First-principles data

Calculations on an F atom (bonded to W; F-W 1.82 Å; one of 2 alike) of intact adsorbed WF6 on clean (101̄0)-oriented AlN surface (at a coverage of 1.08/nm²) with r2SCAN ΔSCF on r2SCAN+rVV10 geometries (remark: not checked against measurements; partly dissociated, with a bond stretched by over 18%; at best metastable, as a reacted form is lower) yield a F 1s XPS shift due to initial-state effects, relative to W-bound F in WF₆ vapor of -0.56 eV.

Calculations on an F atom (bonded to Xe) of intact adsorbed XeF2 on hydroxylated m-HfO₂(1̄11) slab with 2.3 singly coordinated and 2.3 bridge-bonded OH groups per nm² of surface (at a coverage of 0.76/nm²) with r2SCAN ΔSCF on r2SCAN+rVV10 geometries (remark: not checked against measurements; at best metastable, as a reacted form is lower) yield a F 1s XPS shift due to initial-state effects, relative to Xe-bound F in XeF₂ vapor of 0.82 eV.

Calculations on S on O's site next to interstitial F in α-quartz SiO2 (P3221) (charge +1, atom: F with 1 S at 1.63 Å, part of the defect) with r2SCAN ΔSCF (remark: such values missed their lab check, which had only other elements) yield a F 1s BE shift due to initial-state effects, relative to the F-on-O defect at q = +1 of -1.20 eV.

With r2SCAN ΔSCF on r2SCAN+rVV10 geometries, we obtain for an F atom (in C4F6; bonded to C; F-C 1.30 Å; one of 2 alike) of reacted octafluorocyclobutane (split into C4F6 (on Ti) and 2 × F (on Ti)) on bare TiN(100) (coverage 0.86 per nm²) (remark: not checked against measurements; other products may be lower) an initial-state term of ΔE_B(F 1s) relative to F attached to C in C₄F₈ gas, after adding the work function Φ of the adsorbate-free surface of -0.59 eV.

With r2SCAN ΔSCF on r2SCAN+rVV10 geometries, we obtain for an F atom (in F5Mo; bonded to Mo; 4.0 Å above the adsorbate-free surface's top heavy atom) of reacted MoF6 (split into F5H2MoN (with NH2 from the slab, with no bond to the surface) and F (on Si)) on (0001) surface of β-Si₃N₄ with NH₂ and NH coverages of 6.0 and 6.0 nm⁻² (at a coverage of 0.67/nm²) (remark: not checked against measurements; other products may be lower) a F 1s XPS shift due to initial-state effects, relative to Mo-bound F in MoF₆ vapor of -3.23 eV.

With r2SCAN ΔSCF on r2SCAN+rVV10 geometries, we obtain for an F atom (in F4HMoO; bonded to Mo; accepting an H bond from O; one of 3 alike) of the adsorbed product of the step O-MoF5* + H2O → O-MoF4(OH)* + HF (earlier: MoF6 binds at O-H and loses F as HF) on hydroxylated α-Al2O3(0001), with 15.3 bridging OH per nm² (coverage 0.73 per nm²) (remark: not checked against measurements; the product may have lower forms) a F 1s XPS shift due to initial-state effects, relative to Mo-bound F in MoF₆ vapor of -2.65 eV.

With r2SCAN ΔSCF on r2SCAN+rVV10 geometries, we obtain for an F atom (bonded to Mo; F-Mo 1.86 Å) of intact adsorbed MoF6 on adsorbate-free Ir (111) facet (at a coverage of 0.98/nm²) (remark: not checked against measurements; partly dissociated, with a bond stretched by over 18%) an initial-state term of ΔE_B(F 1s) relative to F attached to Mo in MoF₆ gas, after adding the work function Φ of the adsorbate-free surface of -1.96 eV.